Simulation summary

## HfS2 (R-3m), sheet, 4 layers
HSE12 results
electron affinity (EA): 4.93 eV

## Rb2CaBr4 (C2/m), (010) surface plane, slab thickness = 10.8 Å
LDA results
electron affinity (EA): 2.73 eV

## K2IrBr6 (potassium hexabromoiridate(IV)) (C2/m), (001) surface plane, slab thickness = 11.9 Å
HSE06 results
remark: doubtful
electron affinity (EA): 5.66 eV

## K2MgSnTe4 (I-42m), (100) surface, 4.3 Å film
SOGGA results
electron affinity (EA): 3.68 eV

## Sn2Ge2S3Se5 (Pm), isolated sheet, layer count 1
rVV10 results
remark: doubtful
electron affinity (EA): 5.92 eV

## CdAlAsSe (R3m), (11-20) surface, 6.2 Å film
PBEsol results
electron affinity (EA): 4.43 eV

## Rb2TeSe2 (Cmc21), (110) surface plane, slab thickness = 6.3 Å
N12-SX results
electron affinity (EA): 1.60 eV

## GaNbO4 (gallium niobate) (Pnc2), (010) surface plane, slab thickness = 9.3 Å
HSE06 results
electron affinity (EA): 5.03 eV